Simulation summary

ZrCl₄/SiH₄/H₂ thermal ALD of ZrSi₂ on the Si-terminated ZrSi₂(021) surface (axes c < a < b), doses: 10 Pa for 2 s then 100 Pa for 10 s then 100 Pa for 10 s, with 5 s purges by a mean-field microkinetic model on optB88-vdW//rev-vdW-DF2 (worse than guessing on published processes) (remark: this model missed its lab check; some by-products' volatility is assumed; self-limited growth) => net Si loading per cycle at T = 400 °C 0.49 atoms/nm², net Zr loading per cycle at T = 400 °C 0.24 atoms/nm²
α-cristobalite SiO2(101) with 4.9 single silanols per nm², band of the Hf-O stretch of OH bonded to Hf (the highest in wavenumber of 3 such; one mode per cell) at the reacting site after the step O-Hf(C5H5)(OH)2* + H2O → O-Hf(OH)3* + CpH (earlier: HfCp(NMe2)3 binds at O-H and loses NMe2 as HNMe2, then H2O replaces the grafted group's NMe2 with OH, releasing HNMe2 (twice)), 1.6 nm² cell by DFT-PBEsol (remark: the product may have lower forms) => average length of the bonds undergoing the stretching vibration 1.906 Å
tetragonal PbTiO₃, Cl in an interstitial position by DD-RSH-CAM (remark: a lower state may be missing; the guest may have taken a host atom's site; this method missed its lab check) => transition level (+3/+1) above Ev 0.34 eV
diamond cubic Si (Fd-3m), Ge on Si's site next to Se on Si's site, net spin 0 μB at charge +2 and 1 μB at charge +1 by DD-r2SCAN (remark: such values missed their lab check) => FWHM at 0 K of the luminescence from electron capture by a centre of charge +2 0.07 eV, photoluminescence linewidth at 0 K for recombination of a valence-band hole with the defect in charge state +1 0.07 eV
AlN, Hf dopant on an Al site next to a Mg dopant on an Al site, charge -1, spin 1/2, about Cs symmetry, nucleus: N with 3 Al at 1.87 to 1.89 Å and 1 Hf at 2.12 Å, 2.12 Å from the atom with the most spin by hybrid DFT (HSE06) => e²Qq/h (¹⁴N) 0.61 MHz, asymmetry of the EFG tensor 0.73, net spin within the atom's Voronoi cell 0.051 electrons, s contribution to the site's PAW-sphere spin magnetisation 0.002 electrons, l = 1 component of the spin population in the atom's PAW sphere 0.009 electrons
intermediate of the gas-phase ligand exchange Al(CH3)2Cl + Al(N(CH3)2)3 → Al(N(CH3)2)(CH3)Cl + Al(N(CH3)2)2(CH3), S = 0, new bonds formed and old bonds not yet broken by ωB97M-V//ωB97X-D3(BJ) (remark: not checked against measurements) => relative enthalpy ΔH at 298 K (isolated reactants taken as zero) -148.4 kJ mol⁻¹
4H-SiC (P6₃mc, #186), B dopant on a C site next to a B dopant on a C site, 4H phase, q = 0, C lattice site with 4 C–Si distances of 1.89 Å by DFT (r2SCAN) (remark: such values missed their lab check; the frozen core may make Si's shifts 10 to 20% too large) => initial-state chemical shift of the silicon 2p binding energy for one atom 1.4 Å from the centre of the defect, referenced to the perfect lattice -0.33 eV, initial-state chemical shift of the silicon 2p binding energy for one atom 2.4 Å from the centre of the defect, referenced to the perfect lattice -0.61 eV, average change in silicon 2p binding energy from its perfect-crystal value for 3 atoms 2.5 Å from the defect center (initial-state approximation) -0.59 eV, average change in silicon 2p binding energy from its perfect-crystal value for 2 atoms 3.3 Å from the defect center (initial-state approximation) 0.09 eV
bimolecular gas-phase exchange HfI₄ + SiH(CH₃)₃ → HfHI₃ + SiI(CH₃)₃ by PBE0-D3(BJ)//ωB97X-D3(BJ) (remark: not checked against measurements) => ΔH_rxn at 298 K 90.7 kJ mol⁻¹
Nb6 cluster adsorbed on monolayer WSe₂, minimum-energy configuration found, non-reacted with the surface by r2SCAN+rVV10 (remark: this method missed its lab check; the intact adatom is only metastable) => energy gain per atom on clustering of isolated adatoms (positive if clustering is favorable) 2.58 eV
fluorinated hexagonal La2O3(0001), with 15.0 F per nm², band of the antisymmetric La-O stretch of O bonded to three La (one mode per cell), 1.2 nm² supercell by rev-vdW-DF2 (remark: not checked against measurements; one of several forms of this termination) => infrared band strength per cell for out-of-plane polarisation 46 km/mol
near-interface N vacancy in Si₃N₄/Si(001), 0.5 Å into the Si from interface 2, total charge +1, reaction: among the atoms of the N vacancy + H2, a step that breaks Si-Si and H-H and forms Si-H, Si-H and Si-H by HISS (remark: one path at one site in one model; not checked against measurements) => reaction energy, ΔE -1.17 eV
splitting of a free MoF₅(NiPr₂) molecule into neutral MoF₄(NiPr₂) and F fragments by B2GP-PLYP-D3(BJ)//ωB97X-D3(BJ) (remark: not checked against measurements) => energy required to break the bond at T = 0 K 3.46 eV
pristine Ru(0001), surface Ru atom (bonded to 9 Ru, and to Hf of the adsorbate; level with the adsorbate-free surface's top heavy atom) beside intact adsorbed HfCp2Cl2, adsorbed at an areal density of 0.99/nm² by RPBE ΔSCF on r2SCAN+rVV10 geometries (remark: its lab check passed, but had no case like this; partly dissociated, with a bond stretched by over 18%) => ΔBE(Ru 3d5/2) vs. the substrate peak -0.43 eV
wurtzite GaN with Gd on 33.3% of the cation sites, (0001) film at +2% biaxial strain, one quasi-random Ga32Gd16N48 cell, uniform polarization reversal through the layered hexagonal structure by DFT (r2SCAN) (remark: not checked against measurements) => transition-state energy for polarization switching, relative to the initial polar state 279.7 meV per formula unit, E_reversed − E_initial (dopants fixed in place) 0.1 meV per formula unit
antipolar orthorhombic Pbca ZrO₂ with a lanthanum cation fraction of 6.25% and a compensating oxygen-vacancy concentration of 1.56% of O sites, film constrained in plane to the (001) net of the polar phase, biaxially strained by -1%, own lowest-energy orientation, alloy modeled by one Zr₃₀La₂O₆₃ SQS by DFT (r2SCAN) (remark: not checked against measurements) => shortest edge length of the pseudo-cubic unit cell 5.048 Å, intermediate-length cell edge in the pseudocubic setting 5.165 Å, largest pseudocubic lattice parameter 5.264 Å
amorphous In-Ga-Zn oxide (In:Ga:Zn = 2:1:1), O atom (neighbours Ga at 1.82 Å (which has 4 O), Zn at 2.08 Å (4 O), Zn at 2.09 Å (4 O), In at 2.26 Å (4 O); 2.1 Å from the defect) at an O vacancy (charge 0; the missing O was bonded to 1 In and 2 Ga; nearest metals In at 1.6 Å, Ga at 1.7 Å, Ga at 2.2 Å, Zn at 3.4 Å and Zn at 3.5 Å), 1 eV broadening, energy scale calibrated to ZnO's measured peak by r2SCAN with half a core hole (remark: such values missed their lab check; a learned potential made the glass) => rising-edge energy at 0.25 Mb in the O K-edge absorption spectrum 531.87 eV, normalized first moment of the O K-edge XAS spectrum over 528–548 eV 538.95 eV, O K-edge NEXAFS peak position (1st of 4) 534.0 eV, hν at the 2nd of 4 O K-edge absorption maxima 538.0 eV, O K-edge absorption peak energy (3rd of 4 peaks) 542.3 eV, O K-edge XANES peak energy (peak 4 of 4) 546.4 eV
Cr adatom on a freestanding 1T-phase SnS₂ monolayer by rev-vdW-DF2 (remark: the adatom has sunk in, nearly as a split interstitial; not checked against measurements) => formation energy of the neutral defect relative to bulk bcc Cr 0.64 eV
reaction Al(C₂H₅)₃* → Al(C₂H₅)₂* + C₂H₅* on Al-terminated θ-CuAl₂(001) precovered with 2.2 hfac per nm², 1.83 nm² cell, hfac: hexafluoroacetylacetonate by r2SCAN+rVV10//rev-vdW-DF2 (remark: the same calculation in rev-vdW-DF2 missed its lab check on clean surfaces' barriers; the barrier may be too high, as the path starts above the reactants' lowest state; the surface itself rearranges; counts from the reactant's rearranged layer; the top may be too high, as its layer is in a higher form than the reactant's; the search may have missed a lower arrangement of the layer; only an estimate, as no saddle converged; it binds differently on the clean surface; the clean surface's cell may differ in width) => transition-state energy relative to that on the clean surface, both referenced to the gas phase 0.89 eV
NH₂NH adsorbed on a (321) molybdenum surface already carrying 1.8 acetylacetonate groups per square nanometer, 1.67 nm² cell, acac: acetylacetonate by r2SCAN+rVV10//rev-vdW-DF2 (remark: the same calculation in rev-vdW-DF2 missed its lab check on clean surfaces; the layer has a lower arrangement that the search missed) => formation energy (reference species: NH₃(g), H₂(g)) -0.19 eV
a-InGaO (In:Ga = 1:1), In atom (bonded to 5 O; to 6 O without the defect; 2.53 Å from the defect) at an O vacancy (charge +2; the missing O was bonded to 3 In and 1 Ga; nearest metals In at 2.4 Å, In at 2.5 Å, Ga at 2.7 Å, In at 2.7 Å and Ga at 3.2 Å) by LAK on r2SCAN geometries (remark: such values missed their lab check, which had only other elements; a learned potential made the glass; the structure isn't a minimum in HSE06) => C_Q (e²qQ/h) of ¹¹⁵In 275 MHz
clean InP(110) slab, C atom (in C2H6In; bonded to 3 H and In; C-In 2.17 Å) of the adsorbed product of the step InMe3 → InMe2* + Me*, adsorbed at an areal density of 0.68/nm² by r2SCAN ΔSCF on r2SCAN+rVV10 geometries (remark: not checked against measurements; the product may have lower forms) => C 1s CLS (ref.: C bonded to 3 H and In in InMe3 gas) -0.56 eV, ground-state (initial-state) contribution to the C 1s binding-energy shift relative to C bonded to 3 H and In in gaseous InMe3 1.36 eV, final-state effect in the C 1s core-level binding energy shift with respect to C coordinated to 3 H and In in gas-phase TMIn -1.92 eV
α-Ga₂O₃, La dopant on a Ga site, neutral charge state, relaxed off-site La, defect density 1e20 cm^-3 by PBEsol (partly with r2SCAN force constants) + T-matrix and Boltzmann transport (remark: the same calculation in r2SCAN missed its lab check; the change in the bonds probably reaches beyond the atoms calculated) => in-plane (⊥ c) lattice thermal conductivity at 300 K 12.6 W/(m K), lattice thermal conductivity along the c axis at 300 K 12.6 W/(m K)
bare β-Si3N4(0001), Si atom (in C6H17N2Si; bonded to 2 C and 2 N, and to N of the surface) of reacted SiMe2(NMe2)2 (split into C6H17N2Si (on N and Si) and H (on N)), coverage 0.67 per nm² by r2SCAN on r2SCAN+rVV10 geometries (remark: the surface is metastable, as it has a lower form; other products may be lower) => Si Bader charge (ground state) 2.77 e, net Bader charge of the core-ionized silicon atom, core-hole charge included 1.84 e, adsorbate Bader electron gain in the core-hole state (overstates charge transfer) 0.48
O at an interstitial site near the interface between (001)-oriented bixbyite In₂O₃ and an amorphous Al₂O₃ overlayer, 2.7 Å into the amorphous Al2O3 from interface 2, bonded to 1 Al + 1 In + 1 O at charge +2, bonded to 3 Al at charge -2 by hybrid DFT (HSE06) (remark: one site in one model; its depth differs with its charge) => net spin magnetic moment in charge state +1 1 μ_B, shortest bond distance from the O atom, to a neighboring O, charge state +1 1.451 Å, q_IAO(O), charge state +1 -0.44 e, largest local magnetic moment by Hirshfeld analysis, on O, charge state +1 0.75 μ_B
SiH2Cl adsorbed on Ru/Si-terminated CsCl-type RuSi(110) precovered with 12.3 O per nm², 0.97 nm² cell by r2SCAN+rVV10//rev-vdW-DF2 (remark: the same calculation in rev-vdW-DF2 missed its lab check on clean surfaces; the surface itself rearranges; the layer rearranges into a lower form than its reference; the search may have missed a lower arrangement of the layer; may include a further rebuilding of the surface) => formation energy taking SiH₄(g), HCl(g) and H₂(g) as reference states -1.12 eV, E_ads − E_ads(clean surface), positive if weaker 1.26 eV
AlSb (F-43m) with Zn on 1.56% of the Al sites (2.7×10²⁰ cm⁻³), periodic array of neutral dopants, at the undoped r2SCAN+rVV10 lattice, no spin-orbit coupling by DFT (r2SCAN) (remark: not checked against measurements) => relative band velocity at EF (doped/undoped, with the dopant-array band-folding correction) 0.97, spectral weight of the unfolded band at the Fermi surface 92 %, relative Zn weight in the band's Fermi-surface states 1.4 %, site-projected band weight at the Fermi surface (replaced atom, before doping) 0.2 %
CHCCHCC* → CHCC* + CHC* over CoAl(110) terminated by Al and Co, O precoverage 6.6 nm⁻², 0.91 nm² surface supercell by harmonic transition-state theory on r2SCAN+rVV10//rev-vdW-DF2 (remark: the same calculation in rev-vdW-DF2 missed its lab check on clean surfaces' barriers; the energy of spin polarization is rev-vdW-DF2's; the layer rearranges into a higher form than its reference, and a lower one may exist; the barrier may be far too high, as the top wasn't joined to the reactant; no saddle, as the path falls straight to the products; the slab's lower magnetic state isn't used) => log10 of the reverse rate coefficient in s⁻¹ per surface site at 300 °C, for unit coverages of the reacting species -4.5
GaN, Ca dopant on a Ga site next to a Mn dopant on a Ga site, charge +1, spin 1, about Cs symmetry, nucleus: N with 1 Mn at 1.82 Å and 3 Ga at 2.02 to 2.03 Å, 1.82 Å from the atom with the most spin, mean of 2 alike by hybrid DFT (HSE06) => l = 1 component of the spin population in the atom's PAW sphere -0.055 electrons
bilayer of GaSe-type Ga2SSe (S-Ga-Ga-Se from the bottom) in AbbA CaaC stacking, bottom-up stacking notation, uppercase anions by HSE06 on r2SCAN+rVV10 geometries (remark: not checked against measurements) => VB maximum position w.r.t. the vacuum above the slab (at 0.17 of the Γ→K segment) -6.015 eV, wavefunction weight on layer 1 from the bottom at the valence band edge Ev 65 %, wavefunction weight on layer 2 from the bottom at the valence band edge Ev 35 %, E_CBM(M) − E_vac (top side) -3.403 eV, fraction of the CBM probability density in layer 1 from the bottom 9 %, fraction of the CBM probability density in layer 2 from the bottom 91 %
gaseous Ru(CO)(tBu-dad), name: carbonyl(1,4-di-tert-butyl-1,4-diazabutadiene)ruthenium by G0W0@ωB97X-D3(BJ)//ωB97X-D3(BJ) (remark: not checked against measurements; a ground state's spin is unsure) => ionization energy of occupied level 25, counted from the highest, degenerate levels grouped 18.2 eV, ionization energy of occupied level 26, counted from the highest, degenerate levels grouped 19.1 eV, ionization energy of occupied level 27, counted from the highest, degenerate levels grouped 21.4 eV, ionization energy of occupied level 28, counted from the highest, degenerate levels grouped 22.5 eV, ionization energy of occupied level 29, counted from the highest, degenerate levels grouped 24.2 eV, ionization energy of occupied level 30, counted from the highest, degenerate levels grouped 25.3 eV
aqueous reaction H2O + H10Si5 (SMILES [SiH2]1[SiH2][SiH2][SiH2][SiH2]1) → SiH2(OH)(SiH2SiH2SiH2SiH3), 1 molar in pure water, molecules treated as undissociated, explicit solvent omitted by ωB97M-V/C-PCM//B3LYP-D4 (remark: checked against only a few measurements) => change in Gibbs energy on reaction at 25 °C -54.6 kJ mol⁻¹
near-interface Si dangling bond with three C neighbours in SiO₂ on the polar 4H-SiC surfaces, 0.8 Å into the 4H-SiC from interface 1, the Si face, (0001), of 4H-SiC against SiO2, total charge 0, reaction: Si-F → bare Si + F in a nearby bond by HISS (remark: one path at one site in one model; the bonds that change differ from those named; not checked against measurements) => Ea (forward) 2.10 eV, reverse barrier 0.33 eV, reaction energy, ΔE 1.77 eV